DFT-PBEsol gives Au replacing Ni in NiWO4 [P2/c, monoclinic] (1 out of 4) (remark: not the ground state) a substitution energy E_sub of 3.10 eV. N12 predicts that Si replacing Al in MgInAlSe4 [I-4, tetragonal] (1 out of 8) (remark: doubtful: it includes the strain energy of another functional's geometry) has a substitution energy E_sub of 2.03 eV. r²SCAN+rVV10 gives Sb replacing Ge in Ag2FeGeSe4 [Pm, monoclinic] (1 out of 4) (remark: doubtful: it includes the strain energy of another functional's geometry) a substitution energy E_sub of 0.87 eV. SevenNet-l3i5 (machine-learned potential) predicts that Si substituting for Ge in K3H2GeNO3 [P-1] (1 in 4) has a substitution energy E_sub of -3.12 eV. PET-OMat-S+D3(BJ) (machine-learned potential) predicts that Al replacing Ga (site 4 of 6) in Ga6Te3SeS2 [Cm, monoclinic] (1 out of 18) has a substitution energy E_sub of -0.01 eV. DFT-HSE06 gives Br replacing Te (site 5 of 10) in Ta4WTe10 [Cm, monoclinic] (1 out of 30) (remark: doubtful: it includes the strain energy of another functional's geometry) a substitution energy E_sub of -0.63 eV. vdW-DF-cx gives Sn replacing Al (site 1 of 2) in InAl2BP4 [R3m, rhombohedral] (1 out of 8) (remark: doubtful: it includes the strain energy of another functional's geometry) a substitution energy E_sub of 1.95 eV. DFT-r2SCAN gives Mn replacing Al in α-Al2O3 (1 out of 16) a substitution energy E_sub of 3.83 eV. BEEF-vdW gives Ge replacing Sb (next to 6 Zr) in HfZrBiSb [P-3m1, trigonal] (1 out of 8) a substitution energy E_sub of -0.74 eV. DFT-HSE06 predicts that Sn replacing Sb (site 1 of 4) in Al7P2AsSb4 [R3m, rhombohedral] (1 out of 16) (remark: doubtful: it includes the strain energy of another functional's geometry) has a substitution energy E_sub of 1.34 eV. r²SCAN+SOC gives Cu replacing Ag (next to 12 Ag) in Ag2Al [P4/nmm, tetragonal] (1 out of 16) (remark: doubtful: it includes the strain energy of another functional's geometry) a substitution energy E_sub of 0.42 eV. DFT-r2SCAN predicts that Os replacing Fe in ScFeSi [P4/nmm, tetragonal] (1 out of 8) has a substitution energy E_sub of -0.41 eV. PET-OMat-S (machine-learned potential) gives In replacing Sn (site 2 of 2) in HgZnSn2Sb4 [I-4, tetragonal] (1 out of 8) a substitution energy E_sub of -0.03 eV. r²SCAN+D3(BJ) predicts that Cl replacing Te in Mo2Se3Te [P-6m2, hexagonal] (1 out of 6) has a substitution energy E_sub of -0.26 eV. MS0 gives W replacing Nb in LiNbO2 [P63/mmc, hexagonal] (1 out of 8) (remark: doubtful: it includes the strain energy of another functional's geometry) a substitution energy E_sub of 3.90 eV. PET-OMat-S (machine-learned potential) predicts that Eu replacing In (site 2 of 2) in InGa2N2As [P3m1, trigonal] (1 out of 8) has a substitution energy E_sub of -1.46 eV.